First-principles data

Compound, Space group, Case, Functional, Density of states within about 0.2 eV of the Fermi level [states/eV per atom]
CuSr2O2ClBr, "I4mm, #107", "(100) face, 5.9 Å thin film", PBEsol, 0.350